DFT results

- Pt2RhAl [P4/mmm]: PBEsol+DMFT largest paramagnetic-state d-shell local moment at long times 0.082 μ_B, largest equal-time local magnetic moment of any d shell 1.209 μ_B, m*/m_band 1.068
- Sr2ZrPbO6 [R3]: HSEsol+SOC computed band gap 3.85 eV
- ordered CaSe0.8Te0.2 [I4/m]: PET-OMAD-S+D3(BJ) (machine-learned potential) elastic constant C44 23.07 GPa, ν (Hill average) 0.233, aggregate compressional wave velocity VP 4.769 km s⁻¹, aggregate shear-wave velocity VS 2.813 km s⁻¹, θD^el 316.4 K
- Ba2Ag [P-3m1]: HSE06 density of electronic states g(E) within roughly 0.2 eV on either side of the Fermi level 0.909 states/eV per atom, average vF 4.034 10⁵ m/s, isotropic shear modulus μ (Hill approximation) 4.40 GPa, Young's modulus (Voigt–Reuss–Hill average) 11.55 GPa, elastic constant C11 18.48 GPa, elastic constant C12 6.32 GPa